1. GaInAs2, In PKA, CuAu-ordered ZB, knock-on atom with 4 As neighbours, 144-atom box at 0 K, near-[-1-1-1] recoil (≈3° off), 67° off the nearest bond, undeflected path passing 2.1 Å from the As atom 4.3 Å ahead, single 9.09 eV recoil run: r²SCAN molecular dynamics (remark: may be off, as a trajectory didn't conserve energy well) E_kin of the PKA at 73.68 fs 3.63 eV, E_kin of the PKA at 113.23 fs 1.16 eV, E_kin of the PKA at 165.73 fs 0.26 eV, E_kin of the PKA at 248.23 fs 0.06 eV, E_kin of the PKA at 375.73 fs 0.13 eV, E_kin of the PKA at 563.23 fs 0.11 eV
2. GaP [F-43m], recoiling P atom, bonded to 4 Ga, 144-atom cell at 0 K, kicked about 3° off [111], 68° from pointing at a bonded neighbour, on a line that passes 2.0 Å from the Ga atom 4.0 Å ahead, one trajectory after a recoil of 11.9 eV: r²SCAN molecular dynamics E_kin of the PKA at 38.09 fs 2.25 eV, E_kin of the PKA at 57.17 fs 0.85 eV, E_kin of the PKA at 87.17 fs 0.67 eV, E_kin of the PKA at 128.91 fs 0.22 eV, E_kin of the PKA at 196.74 fs 0.12 eV, E_kin of the PKA at 290.66 fs 0.14 eV